DFT results

[r2SCAN+rVV10] (101)-oriented alpha-cristobalite SiO₂ with 4.9 Q3 Si-OH surface sites per nm², band of the symmetric Si-C stretch of CH3 bonded to Si (mixed with the symmetric Si-O stretch of O bonded to two Si; one mode per cell) at the reacting site before the step O-SiMe3* + SiH2Cl2 → O-SiH2Cl* + SiMe3Cl (earlier: SiMe3(NMe2) binds at O-H and loses NMe2 as HNMe2), 1.6 nm² cell: mean length of the stretching bonds = 1.860 Å, Cartesian force constant between the bond's two atoms (along the bond) = 15.3 eV/Å²
[rev-vdW-DF2] β-Si₃N₄(0001) (NH₂: 6.0 nm⁻², NH: 6.0 nm⁻²), band of the antisymmetric C-H stretch of CH3 bonded to C (4 modes per cell) at the reacting site before the step N-Hf(NH2)(NEtMe)2* + NH3 → N-Hf(NH2)2(NEtMe)* + HNEtMe (earlier: Hf(NEtMe)4 binds at N-H and loses NEtMe as HNEtMe, then NH3 replaces the grafted group's NEtMe with NH2, releasing HNEtMe), 1.5 nm² cell: mean length of the stretching bonds = 1.103 Å
[DFT (PBEsol)] clean Ir(111), band of the symmetric Ir-C stretch of CH bonded to two C and Ir (one mode per cell) at the reacting site before the step C5H5* + H* → CpH (earlier: CpH dissociates at a bond to H), 1.0 nm² cell: mean length of the stretching bonds = 2.184 Å
[DFT (PBEsol)] adsorbate-free monoclinic HfO₂(-111), band of the symmetric Si-C stretch of CH3 bonded to Si (one mode per cell) at the reacting site after the step SiMe3Cl → SiMe3* + Cl*, 1.3 nm² cell (remark: the product may have lower forms): mean length of the stretching bonds = 1.869 Å
[rev-vdW-DF2] (2×1)-reconstructed Si(100) surface with each dimer atom capped by a single H, band of the symmetric C-H stretch of CH2 bonded to two C (one mode per cell) at the reacting site after the step Si-H* + Ru(EtCp)(dmpd) → Si-Ru(EtCp)* + Hdmpd (dmpd = 2,4-dimethylpentadienyl), 1.2 nm² cell (remark: the product may have lower forms): mean length of the stretching bonds = 1.109 Å
[r2SCAN+rVV10] amorphous InGaZnO₄ with 6.9 OH/nm², band of the O-H stretch of OH bonded to two Zn (one mode per cell) at the reacting site before the step O-H* + O-ZnEt* → (O)2Zn* + C2H6 (earlier: ZnEt2 binds at O-H and loses Et as C2H6), 1.2 nm² cell (remark: one small patch, and a learned potential made the glass): mean length of the stretching bonds = 0.965 Å, Cartesian force constant between the bond's two atoms (along the bond) = 48.7 eV/Å²
[rev-vdW-DF2] OH-terminated α-Al₂O₃(0001) with 15.3 bridging OH nm⁻², band of the O-H stretch of OH bonded to Mo (one mode per cell) at the reacting site after the step O-MoCl4* + H2O → O-MoCl3(OH)* + HCl (earlier: MoCl5 binds at O-H and loses Cl as HCl), 1.4 nm² cell (remark: the product may have lower forms): mean length of the stretching bonds = 0.980 Å
[DFT (PBEsol)] Ge(100)-(2×1) surface made up of H–Ge–Ge–SH dimers with all SH groups on one side of the row, band of the S-H stretch of weakly hydrogen-bonded SH bonded to Ge (the lower in wavenumber of 2 such; one mode per cell) at the reacting site after the step S-H* + Hf(NMe2)4 → S-Hf(NMe2)3* + HNMe2, 1.3 nm² cell (remark: the product may have lower forms): mean length of the stretching bonds = 1.383 Å